We ran DFT-HSE06 on copper(I) tetracyanoborate (P-43m, No. 215) and found that its calculated energy gap is 4.78 eV.

We ran DFT-r2SCAN on GdAlO3 perovskite (Pnma) and found that its formation energy from the elements is -3.58 eV atom⁻¹. When GdAlO3 (Pnma) is measured, the formation enthalpy is -1785 kJ/mol, or -3.7001 eV/atom (perovskite, 298 K).